First-principles data

Compound & Case & Method & Remark & Energy of mixing from BiSbTe3 and InSbTe3 as such sheets [meV/atom] \\
\hline
BiInSb$_2$Te$_6$ & freestanding sheet & rSCAN & doubtful: it includes the strain energy of another functional's geometry & 4.534 \\